First-principles data

compound	symmetry	method	result
NaCuTiTeSe₂	P2₁/m, no. 11	r²SCAN	electrons per atom (filled shells, Te 5p) 4.6; band centre from the Fermi level (filled shells, Te 5p) -3.15 eV; electrons per atom (filled shells, Se 4p) 4.8; band centre from the Fermi level (filled shells, Se 4p) -3.43 eV
La₃AuSi₃ (lanthanum gold silicide)	Imm2, no. 44	r²SCAN	electrons per atom (filled shells, La 5d) 2.2; band centre from the Fermi level (filled shells, La 5d) -2.02 eV; electrons per atom (filled shells, La 4f) 0.1; band centre from the Fermi level (filled shells, La 4f) -1.65 eV; electrons per atom (filled shells, Au 5d) 9.5; band centre from the Fermi level (filled shells, Au 5d) -5.36 eV
GaAlGe (gallium aluminum germanide)	F-43m, no. 216	r²SCAN	electrons per atom (filled shells, Ge 4s) 1.4; band centre from the Fermi level (filled shells, Ge 4s) -7.98 eV; electrons per atom (filled shells, Ge 4p) 2.6; band centre from the Fermi level (filled shells, Ge 4p) -3.43 eV
AgMn(SeO₄)₂	P-1, no. 2	r²SCAN	electrons per atom (filled shells, Ag 4d) 10; band centre from the valence band top (filled shells, Ag 4d) -1.56 eV; electrons per atom (filled shells, Mn 3d) 4.9; band centre from the valence band top (filled shells, Mn 3d) -3.11 eV; electrons per atom (filled shells, Se 4p) 1.4; band centre from the valence band top (filled shells, Se 4p) -6.69 eV
Cs₂BrClF₈	Immm, no. 71	r²SCAN	electrons per atom (filled shells, Cs 5p) 6.0; band centre from the valence band top (filled shells, Cs 5p) -5.54 eV; electrons per atom (filled shells, Br 4p) 3.3; band centre from the valence band top (filled shells, Br 4p) -3.90 eV; electrons per atom (filled shells, Cl 3p) 3.5; band centre from the valence band top (filled shells, Cl 3p) -4.89 eV
Mg2GaTaN4	Pmn21	r²SCAN	electrons per atom (filled shells, N 2p) 4.5; band centre from the valence band top (filled shells, N 2p) -1.85 eV
C₆H₈N₆O₄	P-1, no. 2	r2SCAN+rVV10	electrons per atom (filled shells, C 2p) 2.3; band centre from the valence band top (filled shells, C 2p) -5.93 eV; electrons per atom (filled shells, H 1s) 0.6; band centre from the valence band top (filled shells, H 1s) -6.81 eV; electrons per atom (filled shells, O 2p) 4.5; band centre from the valence band top (filled shells, O 2p) -3.13 eV
C15H9F5N2O2SSe	P-1	r2SCAN+rVV10	electrons per atom (filled shells, N 2p) 2.7; band centre from the valence band top (filled shells, N 2p) -5.34 eV; electrons per atom (filled shells, Se 4p) 3.7; band centre from the valence band top (filled shells, Se 4p) -2.92 eV; electrons per atom (filled shells, S 3p) 1.3; band centre from the valence band top (filled shells, S 3p) -10.60 eV
YMgRh4Sb2	R-3m	r²SCAN	electrons per atom (filled shells, Y 4d) 2.0; band centre from the Fermi level (filled shells, Y 4d) -2.70 eV; electrons per atom (filled shells, Rh 4d) 8.6; band centre from the Fermi level (filled shells, Rh 4d) -2.66 eV; electrons per atom (filled shells, Sb 5s) 1.5; band centre from the Fermi level (filled shells, Sb 5s) -10.87 eV
Cs₂AgYbCl₆ (cesium silver ytterbium chloride)	Fm-3m, no. 225	r2SCAN+rVV10	electrons per atom (filled shells, Cs 5p) 6.0; band centre from the valence band top (filled shells, Cs 5p) -6.86 eV; electrons per atom (filled shells, Ag 4d) 9.8; band centre from the valence band top (filled shells, Ag 4d) -1.82 eV; electrons per atom (filled shells, Yb 5d) 1.9; electrons per atom (filled shells, Yb 4f) 13.2
Sc3BiSb2	C2/c	r2SCAN+rVV10	electrons per atom (filled shells, Sc 3d) 1.8; band centre from the Fermi level (filled shells, Sc 3d) -2.18 eV; electrons per atom (filled shells, Bi 6s) 1.7; band centre from the Fermi level (filled shells, Bi 6s) -11.05 eV; electrons per atom (filled shells, Bi 6p) 4.0; band centre from the Fermi level (filled shells, Bi 6p) -2.43 eV
intermetallic Y₅Ru₂In₂	Cmce, no. 64	r²SCAN	electrons per atom (filled shells, Y 4d) 1.9; band centre from the Fermi level (filled shells, Y 4d) -1.80 eV; electrons per atom (filled shells, Ru 4d) 7.5; band centre from the Fermi level (filled shells, Ru 4d) -2.04 eV; electrons per atom (filled shells, In 5s) 1.3; band centre from the Fermi level (filled shells, In 5s) -5.54 eV
Y₂Rh₅AgGe₂ (yttrium rhodium silver germanide)	P4/mbm, no. 127	r²SCAN	electrons per atom (filled shells, Ge 4s) 1.3; band centre from the Fermi level (filled shells, Ge 4s) -9.89 eV; electrons per atom (filled shells, Ge 4p) 2.7; band centre from the Fermi level (filled shells, Ge 4p) -4.14 eV
BaBi2F8	C2/m	r²SCAN	electrons per atom (filled shells, Ba 5p) 6.0; band centre from the valence band top (filled shells, Ba 5p) -9.95 eV; electrons per atom (filled shells, Bi 6s) 1.9; band centre from the valence band top (filled shells, Bi 6s) -7.19 eV; electrons per atom (filled shells, Bi 6p) 0.9; band centre from the valence band top (filled shells, Bi 6p) -4.21 eV
Li₂NiH₆ (lithium nickel hydride)	Fm-3m, no. 225	r²SCAN	electrons per atom (filled shells, Ni 3d) 8.7; band centre from the valence band top (filled shells, Ni 3d) -1.49 eV; electrons per atom (filled shells, H 1s) 1.3; band centre from the valence band top (filled shells, H 1s) -2.25 eV
intermetallic Fe₂Ni₅Ga	Fmmm, no. 69	r²SCAN	electrons per atom (filled shells, Fe 3d) 6.6; band centre from the Fermi level (filled shells, Fe 3d) -3.33 eV; electrons per atom (filled shells, Ni 3d) 8.8; band centre from the Fermi level (filled shells, Ni 3d) -2.22 eV; electrons per atom (filled shells, Ga 4s) 1.3; band centre from the Fermi level (filled shells, Ga 4s) -7.85 eV
intermetallic GdPtSn	P-62m, no. 189	r²SCAN	electrons per atom (filled shells, Gd 5d) 2.1; band centre from the Fermi level (filled shells, Gd 5d) -2.94 eV; electrons per atom (filled shells, Gd 4f) 7.1; band centre from the Fermi level (filled shells, Gd 4f) -5.50 eV; electrons per atom (filled shells, Pt 5d) 9.0; band centre from the Fermi level (filled shells, Pt 5d) -3.76 eV
Cs₂GaBr₅ (cesium gallium bromide)	I4mm, no. 107	r2SCAN+rVV10	electrons per atom (filled shells, Cs 5p) 6.0; band centre from the valence band top (filled shells, Cs 5p) -6.72 eV; electrons per atom (filled shells, Ga 4s) 1.0; band centre from the valence band top (filled shells, Ga 4s) -6.61 eV; electrons per atom (filled shells, Ga 4p) 1.6; electrons per atom (filled shells, Br 4p) 5.5
Li₃Mg₂ReO₆ (lithium magnesium rhenium oxide)	C2/m, no. 12	r²SCAN	electrons per atom (filled shells, Re 5d) 4.4; band centre from the valence band top (filled shells, Re 5d) -4.82 eV; electrons per atom (filled shells, O 2p) 5.2; band centre from the valence band top (filled shells, O 2p) -4.33 eV
KAgZnSe2	Cmme	r2SCAN+rVV10	electrons per atom (filled shells, K 3p) 6.0; band centre from the valence band top (filled shells, K 3p) -14.31 eV; electrons per atom (filled shells, Ag 4d) 9.8; band centre from the valence band top (filled shells, Ag 4d) -3.87 eV; electrons per atom (filled shells, Zn 3d) 10; band centre from the valence band top (filled shells, Zn 3d) -6.81 eV
Ti₂FeB₂ (titanium iron boride)	P4/mbm, no. 127	r²SCAN	electrons per atom (filled shells, Ti 3d) 2.8; band centre from the Fermi level (filled shells, Ti 3d) -2.39 eV; electrons per atom (filled shells, Fe 3d) 6.8; band centre from the Fermi level (filled shells, Fe 3d) -1.94 eV; electrons per atom (filled shells, B 2p) 2.7; band centre from the Fermi level (filled shells, B 2p) -3.31 eV
Ti3Cu4Ge4	Immm	r²SCAN	electrons per atom (filled shells, Ti 3d) 3.0; band centre from the Fermi level (filled shells, Ti 3d) -1.89 eV; electrons per atom (filled shells, Cu 3d) 9.7; band centre from the Fermi level (filled shells, Cu 3d) -4.08 eV; electrons per atom (filled shells, Ge 4s) 1.4; band centre from the Fermi level (filled shells, Ge 4s) -9.77 eV
intermetallic KCo₂In₉	P6/mmm, no. 191	r²SCAN	electrons per atom (filled shells, K 3p) 6.0; band centre from the Fermi level (filled shells, K 3p) -15.29 eV; electrons per atom (filled shells, Co 3d) 8.0; band centre from the Fermi level (filled shells, Co 3d) -1.50 eV; electrons per atom (filled shells, In 5s) 1.1; band centre from the Fermi level (filled shells, In 5s) -5.43 eV
BaCuSn₂S₄ (barium copper tin sulfide)	Cmcm, no. 63	r²SCAN	electrons per atom (filled shells, Sn 5p) 1.7; electrons per atom (filled shells, S 3p) 4.9; band centre from the Fermi level (filled shells, S 3p) -3.34 eV
Y₂NS	R-3m, no. 166	r²SCAN	electrons per atom (filled shells, Y 4d) 1.7; band centre from the Fermi level (filled shells, Y 4d) -3.62 eV; electrons per atom (filled shells, N 2p) 4.2; band centre from the Fermi level (filled shells, N 2p) -3.86 eV; electrons per atom (filled shells, S 3p) 4.7; band centre from the Fermi level (filled shells, S 3p) -5.03 eV
intermetallic LaTiTaIr₂	I-4m2, no. 119	r²SCAN	electrons per atom (filled shells, Ta 5d) 3.9; band centre from the Fermi level (filled shells, Ta 5d) -2.78 eV; electrons per atom (filled shells, Ir 5d) 7.9; band centre from the Fermi level (filled shells, Ir 5d) -3.48 eV
AgCoIO₆	C2, no. 5	r²SCAN	electrons per atom (filled shells, O 2p) 4.9; band centre from the valence band top (filled shells, O 2p) -3.74 eV
intermetallic SrGa	Pnma, no. 62	r²SCAN	electrons per atom (filled shells, Ga 4s) 1.4; band centre from the Fermi level (filled shells, Ga 4s) -5.88 eV; electrons per atom (filled shells, Ga 4p) 2.9; band centre from the Fermi level (filled shells, Ga 4p) -1.49 eV
BaPtIn	C2/m	r²SCAN	electrons per atom (filled shells, Ba 5p) 6.0; band centre from the Fermi level (filled shells, Ba 5p) -13.79 eV; electrons per atom (filled shells, Pt 5d) 9.2; band centre from the Fermi level (filled shells, Pt 5d) -2.91 eV; electrons per atom (filled shells, In 5s) 1.5; band centre from the Fermi level (filled shells, In 5s) -5.36 eV
intermetallic BaAu₄	I4/mmm, no. 139	r²SCAN	electrons per atom (filled shells, Ba 5p) 6.0; band centre from the Fermi level (filled shells, Ba 5p) -13.72 eV; electrons per atom (filled shells, Au 5d) 9.8; band centre from the Fermi level (filled shells, Au 5d) -4.14 eV
Y₄Ga₃Si (yttrium gallium silicide)	Pmm2, no. 25	r²SCAN	electrons per atom (filled shells, Si 3p) 3.0; band centre from the Fermi level (filled shells, Si 3p) -2.55 eV
C₁₁H₁₃N₅O₆	P-1, no. 2	r2SCAN+rVV10	electrons per atom (filled shells, C 2p) 2.7; band centre from the valence band top (filled shells, C 2p) -5.40 eV; electrons per atom (filled shells, H 1s) 0.6; band centre from the valence band top (filled shells, H 1s) -6.50 eV; electrons per atom (filled shells, O 2p) 4.5; band centre from the valence band top (filled shells, O 2p) -3.32 eV